Relaxed structures from a DFT study of Co substituting for Al at the coincidence interface of RuAl(110) with O-terminated α-quartz SiO2(0001)

They can include metastable forms and reference structures, such as a clean host or a free molecule. Learned potentials proposed many of the starting structures, and made any amorphous part.

A periodic cell (Al65CoO72Ru66Si30, net moment 6.5 μB), relaxed in r2SCAN with the first 38 atoms held:
234
Lattice="0 8.4365 0 -14.9137 0 0 -0.4803 -0.4658 24.4985" pbc="T T T"
Si -7.204 1.386 21.048
Si -12.244 1.448 21.085
Si -4.684 5.603 21.059
Si -9.737 5.685 21.062
Si -2.287 1.564 21.209
Si -14.626 5.866 21.15
O -5.94 1.934 21.897
O -3.353 5.96 21.913
O -13.342 0.714 22.037
O -10.944 1.733 22.004
O -10.786 4.905 22.041
O -5.75 5.009 22.131
O -13.321 6.007 22.081
O -8.534 6.11 22.073
O -8.107 0.61 22.187
O -1.005 1.626 22.215
O -3.445 1.168 22.319
O -0.766 5.387 22.341
Al -2.356 5.418 23.339
Al -5.171 1.172 23.378
Al -14.395 1.254 23.397
Ru -10.044 3.383 23.498
Ru -6.549 3.363 23.513
Al -11.093 0.989 23.643
Al -8.234 5.227 23.639
Al -11.251 5.661 23.627
Ru -9.485 7.542 23.556
Ru -12.856 7.611 23.581
Ru -3.693 7.573 23.608
Al -8.305 1.555 23.715
Ru -0.801 3.388 23.709
Al -14.129 5.356 23.68
Ru -6.838 7.683 23.672
Al -2.236 1.227 23.808
Ru -3.743 3.349 23.796
Al -5.337 5.646 23.759
Ru -0.823 7.485 23.801
Ru -12.723 3.238 23.884
Ru -6.241 1.714 1.102
Ru -12.247 1.818 1.054
Ru -3.24 5.907 1.111
Ru -9.245 5.956 1.141
Ru -0.346 6.006 1.145
Ru -9.261 1.724 1.182
Ru -0.248 1.698 1.197
Ru -3.339 1.758 1.184
Al -7.766 3.841 1.165
Al -4.846 3.866 1.247
Ru -12.218 5.902 1.166
Ru -6.302 5.964 1.18
Al -10.741 8.047 1.157
Al -4.759 8.051 1.202
Al -1.741 3.815 1.296
Al -13.835 3.886 1.335
Al -10.622 3.865 1.319
Al -13.649 8.056 1.258
Al -7.779 8.064 1.259
Al -1.864 8.103 1.278
Al -13.691 1.724 3.321
Al -10.756 1.737 3.313
Al -7.735 1.714 3.288
Al -4.814 1.74 3.306
Al -1.791 1.72 3.299
Ru -12.23 3.839 3.335
Ru -3.291 3.831 3.311
Ru -6.292 3.853 3.295
Al -13.725 5.949 3.32
Al -10.723 5.936 3.318
Al -4.753 5.942 3.274
Al -7.788 5.965 3.309
Al -1.803 5.954 3.315
Ru -12.206 8.048 3.305
Ru -6.26 8.05 3.322
Ru -9.266 8.063 3.308
Ru -3.308 8.063 3.316
Ru -0.291 8.052 3.305
Ru -9.215 3.823 3.351
Ru -0.31 3.835 3.38
Ru -6.27 1.734 5.428
Ru -3.295 1.739 5.399
Ru -0.282 1.736 5.423
Al -10.776 3.83 5.427
Al -7.711 3.843 5.435
Al -4.782 3.847 5.394
Al -1.832 3.836 5.438
Ru -0.312 5.934 5.44
Ru -6.258 5.957 5.399
Ru -3.278 5.951 5.416
Al -13.753 8.042 5.396
Al -10.703 8.054 5.414
Al -7.789 8.061 5.415
Al -4.766 8.065 5.429
Al -1.781 8.065 5.386
Ru -12.236 1.693 5.466
Ru -9.246 1.749 5.452
Al -13.67 3.839 5.457
Ru -9.251 5.922 5.462
Ru -12.222 5.959 5.47
Al -1.8 1.736 7.447
Al -10.779 1.717 7.533
Al -7.741 1.709 7.531
Al -4.742 1.743 7.525
Ru -0.32 3.833 7.512
Al -13.758 5.903 7.518
Al -7.726 5.982 7.483
Al -4.757 5.977 7.47
Ru -12.273 8.03 7.549
Ru -6.276 8.083 7.506
Ru -3.215 8.069 7.501
Al -13.722 1.754 7.556
Ru -9.209 3.827 7.581
Ru -6.27 3.837 7.59
Ru -3.314 3.858 7.564
Al -10.74 5.926 7.557
Al -1.798 5.955 7.57
Ru -9.326 8.057 7.648
Ru -0.268 8.054 7.582
Ru -12.159 3.817 7.702
Al -4.711 8.195 9.427
Ru -9.296 1.66 9.61
Ru -0.4 1.714 9.636
Al -13.95 3.818 9.622
Co -1.8 3.962 9.556
Ru -9.161 6.028 9.617
Ru -6.216 5.953 9.597
Ru -6.213 1.797 9.713
Ru -3.139 1.801 9.715
Al -4.726 3.849 9.71
Ru -7.82 3.886 9.679
Ru -12.332 5.837 9.677
Ru -3.372 6.021 9.748
Ru -13.625 8.041 9.672
Al -1.794 8.028 9.684
Ru -11.01 8.052 9.733
Al -7.555 8.096 9.666
Ru -10.397 3.879 9.832
Ru -0.302 5.965 9.772
Ru -12.28 1.788 9.87
Al -7.8 1.854 11.523
Ru -12.218 3.623 11.487
Ru -9.279 7.895 11.475
Al -1.477 2.713 11.648
Al -10.819 5.936 11.627
Al -4.875 6.725 11.594
Al -4.65 1.565 11.692
Al -1.982 5.636 11.717
Al -14.121 1.114 11.759
Al -7.589 5.956 11.754
Al -13.599 6.316 11.933
Al -10.483 1.834 11.964
O -4.64 -0.034 12.642
O -2.279 4.006 12.689
O -7.626 4.583 12.819
O -13.555 4.661 12.85
O -14.483 8.023 12.789
O -14.934 2.403 12.926
O -8.911 2.405 12.891
O -11.977 6.662 12.937
O -6.281 6.703 12.876
O -10.453 0.4 13.075
O -4.537 2.655 13.052
O -1.812 6.651 13.117
Si -3.488 3.607 13.764
Si -8.403 3.656 13.822
Si -0.832 7.674 13.827
Si -5.707 7.914 13.802
Si -14.081 3.494 13.852
Si -11.251 7.733 13.94
O -1.68 0.527 14.348
O -6.797 0.563 14.29
O -4.21 4.941 14.326
O -9.649 4.411 14.544
O -12.934 2.675 14.688
O -12.365 0.094 14.795
O -14.989 4.305 14.914
O -10.234 6.955 14.94
O -2.753 2.865 14.995
O -7.44 3.027 14.969
O -15.045 6.992 15.116
O -4.971 7.313 15.102
Si -12.353 1.476 15.633
Si -2.122 1.504 15.566
Si -7.08 1.573 15.559
Si -9.681 5.609 15.644
Si -4.49 5.857 15.632
Si -14.667 5.606 15.827
O -10.843 1.768 16.145
O -13.101 5.666 16.209
O -8.184 5.838 16.217
O -5.729 1.684 16.424
O -0.807 1.886 16.408
O -3.106 6.037 16.437
O -8.315 1.033 16.455
O -3.206 0.847 16.571
O -5.637 5.233 16.592
O -13.266 1.229 16.937
O -10.635 5.171 16.872
Si -9.714 1.319 17.232
O -0.612 5.441 17.173
Si -7.074 5.415 17.327
Si -4.564 1.136 17.398
Si -12.113 5.423 17.465
Si -14.734 1.391 17.57
Si -2.147 5.547 17.632
O -10.128 -0.047 18.007
O -5.002 -0.254 18.077
O -7.475 4.041 18.085
O -2.602 4.089 18.126
O -0.361 -0.003 18.179
O -9.564 2.511 18.312
O -12.611 4.119 18.276
O -7.006 6.579 18.446
O -12.105 6.706 18.448
O -4.341 2.217 18.584
O -14.671 2.495 18.744
O -2.194 6.615 18.844
Si -8.572 3.478 19.149
Si -6.033 7.628 19.188
Si -11.098 7.765 19.151
Si -3.542 3.439 19.253
Si -13.642 3.56 19.386
Si -1.226 7.787 19.377
O -6.892 0.396 19.813
O -11.961 0.531 19.789
O -4.534 4.554 19.836
O -9.351 4.715 19.823
O -14.524 4.76 19.999
O -2.172 0.453 20.066
O -10.296 7.031 20.344
O -7.917 2.657 20.362
O -5.217 6.97 20.398
O -2.617 2.959 20.498
O -15.123 7.243 20.503
O -12.827 2.868 20.581

A periodic cell (Al65CoO72Ru66Si30, net moment 5.6 μB), relaxed in r2SCAN with the first 38 atoms held:
234
Lattice="0 8.4365 0 -14.9137 0 0 -0.4803 -0.4658 24.4985" pbc="T T T"
Si -7.204 1.386 21.048
Si -12.244 1.448 21.085
Si -4.684 5.603 21.059
Si -9.737 5.685 21.062
Si -2.287 1.564 21.209
Si -14.626 5.866 21.15
O -5.94 1.934 21.897
O -3.353 5.96 21.913
O -13.342 0.714 22.037
O -10.944 1.733 22.004
O -10.786 4.905 22.041
O -5.75 5.009 22.131
O -13.321 6.007 22.081
O -8.534 6.11 22.073
O -8.107 0.61 22.187
O -1.005 1.626 22.215
O -3.445 1.168 22.319
O -0.766 5.387 22.341
Al -2.356 5.418 23.339
Al -5.171 1.172 23.378
Al -14.395 1.254 23.397
Ru -10.044 3.383 23.498
Ru -6.549 3.363 23.513
Al -11.093 0.989 23.643
Al -8.234 5.227 23.639
Al -11.251 5.661 23.627
Ru -9.485 7.542 23.556
Ru -12.856 7.611 23.581
Ru -3.693 7.573 23.608
Al -8.305 1.555 23.715
Ru -0.801 3.388 23.709
Al -14.129 5.356 23.68
Ru -6.838 7.683 23.672
Al -2.236 1.227 23.808
Ru -3.743 3.349 23.796
Al -5.337 5.646 23.759
Ru -0.823 7.485 23.801
Ru -12.723 3.238 23.884
Ru -6.241 1.715 1.103
Ru -12.247 1.818 1.054
Ru -3.242 5.91 1.111
Ru -9.246 5.957 1.14
Ru -0.344 6.008 1.144
Ru -9.261 1.724 1.183
Ru -0.248 1.699 1.196
Ru -3.341 1.759 1.184
Al -7.767 3.841 1.166
Al -4.845 3.868 1.248
Ru -12.217 5.904 1.167
Ru -6.302 5.964 1.179
Al -10.741 8.047 1.157
Al -4.76 8.052 1.2
Al -1.742 3.818 1.296
Al -13.835 3.887 1.335
Al -10.623 3.866 1.319
Al -13.649 8.058 1.257
Al -7.78 8.064 1.259
Al -1.864 8.104 1.277
Al -13.691 1.727 3.323
Al -10.757 1.738 3.315
Al -7.736 1.714 3.29
Al -4.815 1.743 3.309
Al -1.791 1.723 3.299
Ru -12.229 3.841 3.337
Ru -3.29 3.832 3.314
Ru -6.294 3.853 3.297
Al -10.723 5.937 3.319
Al -4.752 5.94 3.271
Al -13.725 5.952 3.319
Al -7.793 5.964 3.306
Al -1.8 5.955 3.309
Ru -12.207 8.049 3.305
Ru -6.259 8.049 3.319
Ru -9.266 8.064 3.307
Ru -3.309 8.064 3.31
Ru -0.292 8.056 3.302
Ru -9.217 3.823 3.352
Ru -0.308 3.837 3.381
Ru -6.27 1.723 5.435
Ru -3.294 1.728 5.401
Ru -0.284 1.732 5.424
Al -10.776 3.83 5.431
Al -7.713 3.84 5.434
Al -4.787 3.846 5.388
Al -1.824 3.838 5.438
Ru -0.309 5.944 5.432
Ru -6.263 5.962 5.395
Ru -3.274 5.963 5.406
Al -13.752 8.045 5.398
Al -10.704 8.056 5.415
Al -7.792 8.059 5.412
Al -4.764 8.063 5.426
Al -1.78 8.067 5.384
Ru -12.238 1.696 5.469
Ru -9.247 1.748 5.454
Al -13.673 3.841 5.459
Ru -9.252 5.922 5.464
Ru -12.222 5.961 5.47
Al -4.754 5.966 7.443
Al -10.778 1.72 7.534
Al -7.743 1.707 7.528
Al -4.742 1.744 7.533
Al -1.8 1.753 7.454
Ru -0.298 3.839 7.51
Ru -3.34 3.856 7.515
Al -13.759 5.913 7.518
Al -7.725 5.984 7.478
Ru -12.273 8.037 7.548
Ru -6.256 8.081 7.522
Ru -3.23 8.072 7.527
Al -13.726 1.756 7.569
Ru -9.207 3.83 7.588
Ru -6.285 3.835 7.589
Al -10.739 5.931 7.558
Al -1.795 5.957 7.556
Ru -9.319 8.059 7.646
Ru -0.284 8.063 7.585
Ru -12.154 3.82 7.705
Al -1.836 3.966 9.453
Co -4.721 8.2 9.493
Ru -9.289 1.662 9.609
Al -13.932 3.819 9.629
Ru -9.155 6.033 9.622
Ru -6.189 5.976 9.559
Ru -0.404 1.713 9.677
Ru -6.206 1.79 9.707
Ru -3.155 1.782 9.732
Ru -7.81 3.887 9.684
Al -4.748 3.853 9.693
Ru -12.326 5.841 9.678
Ru -3.39 6.018 9.721
Ru -13.618 8.044 9.673
Al -1.809 8.009 9.688
Ru -11 8.051 9.732
Al -7.539 8.098 9.671
Ru -10.389 3.882 9.84
Ru -0.29 5.966 9.783
Ru -12.274 1.788 9.87
Al -7.794 1.87 11.517
Ru -12.208 3.618 11.496
Al -4.853 6.92 11.53
Ru -9.27 7.906 11.474
Al -10.816 5.941 11.628
Al -4.654 1.574 11.695
Al -1.472 2.602 11.723
Al -1.968 5.668 11.703
Al -7.564 5.949 11.732
Al -14.076 1.109 11.776
Al -13.603 6.297 11.935
Al -10.47 1.845 11.969
O -2.262 4.001 12.643
O -4.597 0.025 12.713
O -6.276 6.79 12.792
O -14.473 8.017 12.795
O -8.895 2.438 12.882
O -7.595 4.633 12.866
O -13.54 4.652 12.866
O -11.97 6.668 12.935
O -14.921 2.383 12.965
O -4.552 2.707 13.022
O -10.436 0.409 13.079
O -1.819 6.66 13.118
Si -3.481 3.632 13.732
Si -8.394 3.68 13.829
Si -0.829 7.677 13.825
Si -5.714 7.935 13.807
Si -14.074 3.494 13.872
Si -11.244 7.741 13.938
O -1.677 0.535 14.335
O -6.809 0.578 14.294
O -4.183 4.963 14.318
O -9.654 4.422 14.541
O -12.927 2.689 14.716
O -12.362 0.105 14.785
O -14.993 4.313 14.919
O -10.232 6.965 14.944
O -2.742 2.87 14.952
O -7.45 3.038 14.985
O -15.055 6.998 15.122
O -5.023 7.295 15.111
Si -2.125 1.515 15.549
Si -12.354 1.475 15.642
Si -7.089 1.583 15.567
Si -9.684 5.615 15.646
Si -4.498 5.852 15.631
Si -14.674 5.613 15.833
O -10.847 1.764 16.159
O -13.108 5.676 16.216
O -8.185 5.837 16.22
O -5.737 1.69 16.43
O -0.816 1.891 16.404
O -3.122 6.053 16.445
O -3.218 0.862 16.547
O -8.319 1.035 16.464
O -5.638 5.207 16.586
O -13.276 1.214 16.937
O -10.64 5.175 16.87
Si -9.717 1.316 17.243
O -0.623 5.448 17.175
Si -7.072 5.407 17.324
Si -4.567 1.141 17.394
Si -12.117 5.424 17.466
Si -14.744 1.389 17.567
Si -2.158 5.553 17.634
O -10.128 -0.053 18.013
O -4.997 -0.25 18.075
O -7.48 4.037 18.085
O -2.61 4.091 18.119
O -0.378 -0.002 18.175
O -9.57 2.507 18.324
O -12.616 4.116 18.272
O -6.994 6.575 18.44
O -12.108 6.702 18.456
O -4.338 2.215 18.584
O -14.675 2.494 18.74
O -2.202 6.612 18.853
Si -8.574 3.477 19.152
Si -6.029 7.629 19.185
Si -11.101 7.762 19.156
Si -3.542 3.439 19.252
Si -13.645 3.558 19.383
Si -1.231 7.785 19.379
O -6.891 0.395 19.812
O -11.962 0.53 19.79
O -4.534 4.552 19.838
O -9.351 4.716 19.822
O -14.524 4.759 20
O -2.176 0.45 20.07
O -10.298 7.032 20.349
O -7.916 2.658 20.365
O -5.214 6.97 20.397
O -2.613 2.959 20.494
O -15.122 7.243 20.499
O -12.829 2.866 20.578

A periodic cell (Al65CoO72Ru66Si30, net moment 1 μB), relaxed in r2SCAN with the first 38 atoms held:
234
Lattice="0 8.4365 0 -14.9137 0 0 -0.4803 -0.4658 24.4985" pbc="T T T"
Si -7.204 1.386 21.048
Si -12.244 1.448 21.085
Si -4.684 5.603 21.059
Si -9.737 5.685 21.062
Si -2.287 1.564 21.209
Si -14.626 5.866 21.15
O -5.94 1.934 21.897
O -3.353 5.96 21.913
O -13.342 0.714 22.037
O -10.944 1.733 22.004
O -10.786 4.905 22.041
O -5.75 5.009 22.131
O -13.321 6.007 22.081
O -8.534 6.11 22.073
O -8.107 0.61 22.187
O -1.005 1.626 22.215
O -3.445 1.168 22.319
O -0.766 5.387 22.341
Al -2.356 5.418 23.339
Al -5.171 1.172 23.378
Al -14.395 1.254 23.397
Ru -10.044 3.383 23.498
Ru -6.549 3.363 23.513
Al -11.093 0.989 23.643
Al -8.234 5.227 23.639
Al -11.251 5.661 23.627
Ru -9.485 7.542 23.556
Ru -12.856 7.611 23.581
Ru -3.693 7.573 23.608
Al -8.305 1.555 23.715
Ru -0.801 3.388 23.709
Al -14.129 5.356 23.68
Ru -6.838 7.683 23.672
Al -2.236 1.227 23.808
Ru -3.743 3.349 23.796
Al -5.337 5.646 23.759
Ru -0.823 7.485 23.801
Ru -12.723 3.238 23.884
Ru -6.244 1.716 1.103
Ru -12.248 1.819 1.055
Ru -3.242 5.911 1.111
Ru -9.247 5.957 1.141
Ru -0.346 6.009 1.145
Ru -9.263 1.725 1.183
Ru -0.248 1.699 1.197
Ru -3.342 1.761 1.184
Al -7.769 3.842 1.164
Al -4.847 3.869 1.246
Ru -12.218 5.904 1.167
Ru -6.304 5.965 1.18
Al -10.742 8.048 1.156
Al -4.761 8.054 1.199
Al -1.743 3.819 1.294
Al -13.836 3.889 1.335
Al -10.624 3.866 1.32
Al -13.649 8.058 1.257
Al -7.781 8.066 1.259
Al -1.867 8.105 1.276
Al -13.691 1.727 3.324
Al -10.76 1.74 3.317
Al -7.738 1.716 3.29
Al -4.82 1.743 3.305
Al -1.794 1.724 3.296
Ru -12.232 3.843 3.338
Ru -3.293 3.834 3.31
Ru -6.297 3.856 3.293
Al -10.724 5.938 3.32
Al -4.755 5.944 3.27
Al -13.73 5.953 3.319
Al -7.794 5.966 3.309
Al -1.803 5.956 3.313
Ru -12.207 8.049 3.305
Ru -9.268 8.066 3.309
Ru -6.263 8.051 3.32
Ru -3.312 8.066 3.311
Ru -0.295 8.056 3.298
Ru -9.219 3.825 3.351
Ru -0.312 3.838 3.38
Ru -6.274 1.736 5.43
Ru -3.299 1.735 5.393
Ru -0.29 1.733 5.421
Al -10.777 3.831 5.431
Al -7.72 3.843 5.433
Al -4.791 3.848 5.386
Al -1.829 3.841 5.437
Ru -0.314 5.946 5.437
Ru -6.262 5.958 5.394
Ru -3.283 5.96 5.407
Al -13.756 8.047 5.388
Al -10.706 8.056 5.415
Al -7.788 8.061 5.416
Al -4.774 8.068 5.43
Al -1.783 8.069 5.382
Ru -12.24 1.698 5.474
Ru -9.25 1.749 5.457
Al -13.682 3.841 5.459
Ru -9.256 5.923 5.465
Ru -12.227 5.96 5.471
Al -10.778 1.72 7.537
Al -7.747 1.704 7.537
Al -4.744 1.739 7.535
Al -1.812 1.751 7.451
Ru -0.309 3.835 7.514
Ru -3.354 3.859 7.511
Al -13.761 5.908 7.524
Al -7.722 5.98 7.475
Al -4.762 5.981 7.465
Ru -12.282 8.036 7.542
Ru -6.279 8.082 7.514
Ru -3.215 8.069 7.494
Al -13.736 1.755 7.567
Ru -9.216 3.829 7.594
Ru -6.289 3.832 7.588
Al -10.74 5.931 7.559
Al -1.799 5.955 7.566
Ru -9.323 8.049 7.646
Ru -0.272 8.058 7.573
Ru -12.166 3.823 7.704
Al -4.706 8.197 9.429
Al -1.855 3.968 9.455
Ru -9.296 1.643 9.625
Al -13.941 3.809 9.63
Ru -9.163 6.026 9.636
Ru -6.218 5.951 9.596
Ru -0.412 1.704 9.673
Ru -6.228 1.786 9.724
Al -4.747 3.829 9.694
Ru -7.827 3.887 9.687
Ru -12.305 5.816 9.692
Ru -13.622 8.016 9.678
Al -1.789 7.991 9.673
Ru -11.023 8.054 9.71
Al -7.571 8.08 9.682
Ru -3.13 1.78 9.757
Ru -10.426 3.865 9.835
Ru -0.277 5.949 9.791
Ru -3.397 6.019 9.764
Ru -12.298 1.789 9.871
Al -7.8 1.805 11.544
Ru -12.218 3.604 11.497
Ru -9.347 7.903 11.451
Co -10.714 5.752 11.589
Al -4.891 6.725 11.606
Al -4.663 1.569 11.709
Al -1.464 2.603 11.734
Al -1.965 5.664 11.726
Al -14.081 1.088 11.771
Al -7.616 5.954 11.753
Al -10.484 1.851 11.981
Al -13.515 6.307 11.974
O -4.65 -0.034 12.652
O -2.257 3.99 12.66
O -7.63 4.587 12.824
O -14.473 8.026 12.81
O -8.906 2.395 12.899
O -13.518 4.632 12.86
O -11.985 6.663 12.937
O -6.301 6.71 12.874
O -14.911 2.38 12.959
O -10.458 0.389 13.053
O -4.529 2.661 13.065
O -1.805 6.651 13.139
Si -3.469 3.617 13.753
Si -8.402 3.653 13.824
Si -0.822 7.679 13.838
Si -5.72 7.912 13.808
Si -14.06 3.484 13.873
Si -11.248 7.708 13.92
O -1.68 0.535 14.342
O -6.803 0.565 14.296
O -4.183 4.956 14.312
O -9.65 4.395 14.551
O -12.923 2.668 14.717
O -12.337 0.086 14.8
O -14.978 4.315 14.911
O -10.208 6.951 14.918
O -2.725 2.88 14.985
O -7.433 3.029 14.971
O -15.047 7.003 15.138
O -4.981 7.309 15.105
Si -12.337 1.459 15.645
Si -2.11 1.515 15.564
Si -7.076 1.578 15.565
Si -9.675 5.607 15.636
Si -4.483 5.855 15.627
Si -14.662 5.611 15.834
O -10.83 1.765 16.157
O -13.097 5.67 16.215
O -8.175 5.83 16.209
O -5.72 1.687 16.422
O -0.79 1.883 16.402
O -3.103 6.041 16.437
O -8.303 1.037 16.469
O -3.198 0.863 16.568
O -5.628 5.219 16.582
O -13.254 1.206 16.947
O -10.628 5.182 16.869
Si -9.704 1.318 17.243
O -0.61 5.434 17.177
Si -7.065 5.411 17.319
Si -4.557 1.141 17.398
Si -12.105 5.427 17.466
Si -14.723 1.385 17.57
Si -2.145 5.546 17.632
O -10.117 -0.048 18.017
O -4.992 -0.249 18.077
O -7.468 4.042 18.086
O -2.603 4.088 18.123
O -0.364 -0.002 18.181
O -9.559 2.512 18.321
O -12.601 4.122 18.279
O -6.993 6.581 18.434
O -12.101 6.708 18.451
O -4.34 2.218 18.588
O -14.662 2.496 18.738
O -2.193 6.613 18.845
Si -8.566 3.481 19.151
Si -6.028 7.63 19.185
Si -11.095 7.766 19.155
Si -3.541 3.44 19.254
Si -13.636 3.562 19.384
Si -1.227 7.787 19.379
O -6.891 0.395 19.812
O -11.96 0.532 19.789
O -4.532 4.554 19.837
O -9.346 4.719 19.822
O -14.521 4.761 19.998
O -2.174 0.452 20.067
O -7.912 2.66 20.365
O -10.298 7.033 20.351
O -5.217 6.969 20.397
O -2.614 2.96 20.498
O -15.124 7.244 20.504
O -12.826 2.868 20.583

A slab (Al65CoO72Ru66Si30, net moment 2.3 μB), relaxed in r2SCAN with the first 38 atoms held:
234
Lattice="0 8.4365 0 -14.9137 0 0 0 0 36.77" pbc="T T F"
Si -7.204 1.386 15.148
Si -12.244 1.448 15.185
Si -4.684 5.603 15.159
Si -9.737 5.685 15.162
Si -14.626 5.866 15.25
Si -2.287 1.564 15.309
O -5.94 1.934 15.997
O -3.353 5.96 16.013
O -13.342 0.714 16.137
O -10.944 1.733 16.104
O -10.786 4.905 16.141
O -5.75 5.009 16.231
O -13.321 6.007 16.181
O -8.534 6.11 16.173
O -8.107 0.61 16.287
O -1.005 1.626 16.315
O -3.445 1.168 16.419
O -0.766 5.387 16.441
Al -2.356 5.418 17.439
Al -5.171 1.172 17.478
Al -14.395 1.254 17.497
Ru -10.044 3.383 17.598
Ru -6.549 3.363 17.613
Al -11.093 0.989 17.743
Al -8.234 5.227 17.739
Al -11.251 5.661 17.727
Ru -9.485 7.542 17.656
Ru -12.856 7.611 17.681
Ru -3.693 7.573 17.708
Al -8.305 1.555 17.815
Ru -0.801 3.388 17.809
Al -14.129 5.356 17.78
Ru -6.838 7.683 17.772
Al -2.236 1.227 17.909
Ru -3.743 3.349 17.896
Al -5.337 5.646 17.859
Ru -0.823 7.485 17.901
Ru -12.723 3.238 17.984
O -13.851 2.838 6.516
O -3.94 2.79 6.52
O -1.364 6.989 6.505
O -8.907 2.72 6.586
O -11.407 6.955 6.597
O -6.419 6.984 6.592
O -14.807 1.983 7.496
O -4.861 2.014 7.595
O -12.311 6.102 7.625
O -2.321 6.217 7.552
O -9.784 1.904 7.669
O -7.321 6.194 7.673
Si -13.894 3.189 8.094
Si -8.885 3.176 8.137
Si -3.903 3.24 8.072
Si -6.386 7.439 8.143
Si -1.371 7.437 8.057
Si -11.424 7.354 8.165
O -2.025 0.366 8.55
O -9.603 4.503 8.648
O -4.53 4.609 8.582
O -12.162 0.229 8.693
O -7.048 0.356 8.652
O -14.597 4.506 8.654
O -2.67 2.877 9.045
O -12.681 2.799 9.082
O -7.62 2.885 9.1
O -10.179 7.028 9.141
O -5.139 7.108 9.113
O -0.158 7.075 9.058
Si -2.125 1.498 9.686
Si -14.579 5.693 9.74
Si -4.608 5.717 9.746
Si -12.166 1.428 9.769
Si -7.103 1.506 9.776
Si -9.632 5.644 9.783
O -10.678 1.66 10.346
O -13.098 5.897 10.349
O -0.685 1.807 10.356
O -8.163 5.87 10.413
O -3.164 5.987 10.425
O -5.651 1.749 10.45
O -3.145 0.979 10.832
O -8.156 1.052 10.916
O -5.643 5.191 10.874
O -13.168 1.052 10.992
O -10.643 5.183 10.966
O -0.664 5.325 10.96
Si -4.582 1.187 11.531
Si -9.639 1.252 11.516
Si -7.1 5.387 11.538
Si -14.644 1.339 11.579
Si -12.116 5.462 11.561
Si -2.138 5.507 11.582
O -5.073 8.215 12.143
O -0.335 0.001 12.245
O -7.546 3.987 12.211
O -2.606 4.08 12.176
O -10.072 8.299 12.213
O -12.646 4.135 12.306
O -9.653 2.457 12.591
O -12.093 6.668 12.632
O -4.42 2.253 12.74
O -14.619 2.487 12.718
O -7.029 6.534 12.672
O -2.111 6.602 12.781
Si -8.616 3.459 13.312
Si -3.534 3.455 13.337
Si -6.039 7.633 13.307
Si -11.106 7.739 13.321
Si -13.642 3.555 13.438
Si -1.216 7.783 13.425
O -6.902 0.408 13.913
O -11.974 0.524 13.894
O -4.506 4.581 13.928
O -9.375 4.741 13.912
O -14.522 4.74 14.098
O -2.16 0.431 14.164
O -7.92 2.687 14.529
O -5.181 6.995 14.503
O -10.321 7.054 14.541
O -12.827 2.853 14.633
O -2.597 2.951 14.567
O -0.221 7.22 14.565
Ru -12.731 1.353 19.647
Ru -6.721 1.247 19.701
Ru -3.726 5.441 19.714
Ru -9.724 5.491 19.737
Ru -0.831 5.541 19.742
Ru -0.734 1.233 19.794
Ru -9.74 1.259 19.776
Ru -3.823 1.292 19.784
Al -8.244 3.375 19.762
Al -5.327 3.4 19.85
Ru -12.698 5.44 19.758
Ru -6.782 5.498 19.777
Al -11.221 7.582 19.753
Al -5.24 7.584 19.804
Al -14.319 3.421 19.931
Al -11.104 3.401 19.913
Al -2.23 3.351 19.895
Al -14.137 7.593 19.855
Al -8.26 7.598 19.858
Al -2.347 7.636 19.881
Al -8.215 1.248 21.872
Al -14.18 1.265 21.908
Al -11.236 1.277 21.89
Al -5.292 1.275 21.91
Al -2.286 1.255 21.895
Ru -12.71 3.38 21.927
Ru -9.695 3.365 21.942
Ru -6.777 3.382 21.901
Ru -3.778 3.368 21.921
Al -14.214 5.489 21.888
Al -11.202 5.477 21.899
Al -8.259 5.503 21.9
Al -5.249 5.475 21.874
Al -2.293 5.492 21.914
Ru -12.691 7.591 21.895
Ru -9.747 7.601 21.909
Ru -6.741 7.587 21.925
Ru -3.793 7.594 21.927
Ru -0.78 7.592 21.913
Ru -0.799 3.372 21.974
Ru -12.715 1.244 24.022
Ru -9.723 1.278 24.018
Ru -6.762 1.264 24.02
Ru -3.776 1.272 24.013
Ru -0.783 1.27 24.006
Al -14.162 3.373 24.043
Al -11.237 3.373 24.028
Al -8.216 3.376 24.047
Al -5.287 3.371 24.02
Al -2.302 3.375 24.046
Ru -12.72 5.501 24.015
Ru -9.726 5.469 24.032
Ru -6.749 5.485 24.009
Ru -3.784 5.478 24.016
Ru -0.78 5.477 24.008
Al -14.219 7.592 24.014
Al -11.21 7.591 24.024
Al -8.263 7.59 24.036
Al -5.262 7.595 24.048
Al -2.272 7.59 24.019
Al -11.225 1.268 26.041
Al -11.236 5.48 26.042
Al -8.228 1.235 26.102
Al -14.225 1.292 26.085
Al -5.272 1.267 26.106
Al -2.264 1.254 26.081
Ru -0.784 3.374 26.134
Al -14.221 5.454 26.085
Al -8.218 5.513 26.099
Al -5.276 5.481 26.109
Al -2.265 5.493 26.081
Ru -3.743 7.592 26.134
Ru -9.682 3.376 26.242
Ru -6.81 3.373 26.201
Ru -3.778 3.374 26.155
Ru -12.774 7.593 26.233
Ru -9.828 7.59 26.247
Ru -6.755 7.594 26.153
Ru -0.725 7.591 26.186
Ru -12.638 3.372 26.255
Ru -9.787 1.193 28.142
Ru -12.69 1.338 28.144
Co -2.267 3.374 28.139
Ru -12.69 5.41 28.146
Ru -9.786 5.554 28.139
Ru -3.728 1.277 28.215
Ru -0.814 1.251 28.23
Al -5.26 3.374 28.184
Ru -3.728 5.47 28.215
Ru -0.814 5.497 28.23
Al -8.143 7.592 28.239
Al -5.226 7.592 28.167
Al -2.246 7.592 28.231
Ru -6.743 1.284 28.287
Al -14.355 3.374 28.257
Ru -6.742 5.465 28.288
Ru -8.39 3.374 28.45
Ru -14.103 7.592 28.43
Ru -10.965 3.375 28.488
Ru -11.504 7.592 28.471
Al -14.179 1.227 30.141
Al -5.154 1.269 30.113
Al -2.269 1.994 30.128
Al -2.267 4.751 30.127
Al -14.181 5.515 30.142
Al -5.154 5.476 30.113
Al -8.353 1.367 30.163
Ru -12.751 3.373 30.214
Al -8.355 5.382 30.161
Ru -9.697 7.592 30.209
Al -11.247 1.244 30.272
Al -11.246 5.502 30.271
